crystal & symmetry & case & functional & result \\
\hline
Th$_2$CeO$_6$ & Immm & neutral V$_{\mathrm{Th}}$ defect, 36-atom cell & PBEsol & maximum spin magnetic moment on a single atom 0.372 Bohr magnetons \\
KZn2Ga2 & P4/nmm & - & LDA & V/N 19.6 Å³ per atom \\
IrTe$_2$ & C2/m & (010)-oriented surface, 8.0 Å film & PBEsol & density of electronic states g(E) within roughly 0.2 eV on either side of the Fermi level 0.477 states/eV per atom \\
IrCuAl4 & R-3m & neutral H interstitial, 24-atom cell & r2SCAN+SOC & density of electronic states g(E) within roughly 0.4 eV on either side of the Fermi level 0.344 states/eV per atom \\